Simulation summary

trigonal Ti<sub>2</sub>O<sub>3</sub> in P-31c, no. 163; PET-OMat-S (machine-learned potential); total energy with respect to the Pnma structure: 32.16 meV per atom
Sn2GeC in P-4m2, at 4 GPa; PBE; lattice parameter a: 3.894 Å; cell parameter along the c axis: 5.658 Å; ρ: 6.233 g/cm³; mean NN distance: 2.343 Å; smallest first-neighbour distance of germanium: 2.559 Å; maximum distance from Ge to its first-shell neighbors: 2.559 Å